First-principles data

- a free-standing (011) film of 8 cation layers cut from non-polar orthorhombic (Pbcn) Hf0.5Zr0.5O2, indexed on a 4.9 × 5.7 × 5.2 Å cell, Hf and Zr in alternate planes, with 2 H2O taken up on each face per 38 Å² cell: LDA on r2SCAN+rVV10 geometries (remark: not checked against measurements; it may have no barrier to the lower form; only metastable) energy relative to the bulk monoclinic (P21/c) phase and free H2O at 0 K 256.3 meV per cation
- isolated slab with 6 metal-atom layers built from bulk non-polar Pbcn ZrO2 in the (010) orientation, reference cell for hkl: 5.0 × 5.6 × 5.2 Å, adsorbate loading per face: 2 H2O per 26 Å²: LDA on r2SCAN+rVV10 geometries (remark: not checked against measurements; the Pbcn crystal isn't quite a minimum; it may have no barrier to the lower form; only metastable) energy relative to the bulk monoclinic (P21/c) phase and free H2O at 0 K 91.3 meV per cation